First-principles data

According to r2SCAN+rVV10//rev-vdW-DF2, HCOOH adsorbed on Rh(111) with a precoverage of 3.0 PF₃ nm⁻² (1.01 nm² cell) (remark: the same calculation in rev-vdW-DF2 missed its lab check on clean surfaces; the slab's lower magnetic state isn't used) has an adsorbate binding energy (negative = attractive) of -1.02 eV.
At the ωB97M-V//r2SCAN+rVV10 level, CO₂ on GaN(0001) terminated by a 3:1 mix of OH and H₂O on the top Ga atoms (coverage 0.95 per nm², intact) (remark: not checked against measurements; the slab has an unscreened polarization field; the surface is metastable, as it has a lower form; at best metastable, as a reacted form is lower in r2SCAN+rVV10) shows an electronic adsorption energy ΔE_ads, exothermic negative of -0.30 eV.
According to RPBE//rev-vdW-DF2, Ir(CH₂CHCH₂)₃ on Ir(100) (remark: the same calculation in rev-vdW-DF2 missed its lab check) has an adsorbate binding energy (negative = attractive) of -0.21 eV and a formation energy relative to Ir(s), CH₄(g) and H₂(g) of 11.55 eV.
At the HSE06-D3//r2SCAN+rVV10 level, acetic acid adsorbed on Si(100)-(2×1), with one Br on each dimer atom (coverage 0.85 per nm², intact) (remark: not checked against measurements) shows an electronic adsorption energy ΔE_ads, exothermic negative of -0.29 eV.